DFT results

## amorphous SiO2 surface with an OH density of 4.1 nm⁻², reaction [C2H5O]* + MoOCl4 → Cl* + [C2H5O]MoOCl3 at a full inhibitor layer of ethanol (bound by EtOH + OH* → C2H5O* + H2O; 3.4 per nm²), less one molecule per cell,, 1.45 nm² surface unit cell, gas-phase pressure of 10 Pa
transition-state theory on HSE06-D3(BJ)//r2SCAN+rVV10 results
remark: not checked against measurements; one patch of a glass that a learned potential made; the slab has a lower form; with estimated vibrations
log10 of the net turnover frequency in s⁻¹ at 250 °C, neglecting competing reactions: -4.9
log10 of the net turnover frequency in s⁻¹ at 400 °C, neglecting competing reactions: -4.1
log10 of the net turnover frequency in s⁻¹ at 550 °C, neglecting competing reactions: -3.5

## amorphous Si3N4 with surface densities of 4.3 NH2 and 4.3 NH per nm², reaction [C2H3O2]* + HfCl4 → Cl* + [C2H3O2]HfCl3 at a full inhibitor layer of acetic acid (bound by AcOH + NH2* → C2H3O2* + NH3; 4.3 per nm²), less one molecule per cell,, 1.16 nm² surface unit cell, gas-phase pressure of 10 Pa
transition-state theory on HSE06-D3(BJ)//r2SCAN+rVV10 results
remark: not checked against measurements; its edge-sharing tetrahedra may be unusually reactive; one patch of a glass that a learned potential made; the slab has a lower form; with estimated vibrations
log10 of the net turnover frequency in s⁻¹ at 150 °C, neglecting competing reactions: -16.0
log10 of the net turnover frequency in s⁻¹ at 250 °C, neglecting competing reactions: -10.4
log10 of the net turnover frequency in s⁻¹ at 350 °C, neglecting competing reactions: -6.6